r²SCAN predicts that Au3Sr2BaO6 in C2/m has an average nearest-neighbor distance around Ba (CN = 6) of 2.654 Å and an average nearest-neighbor distance around Sr (CN = 6) of 2.516 Å. r²SCAN+rVV10 gives ordered Ba0.5Sr0.5PbBr4 in P-1 an average nearest-neighbor distance around Ba (CN = 6) of 3.195 Å.